Compound & Symmetry & Method & Work function [eV] \\
\hline
Ta$_{2}$WAu$_{2}$(110) & I4/mmm & r2SCAN+rVV10 & 4.98 \\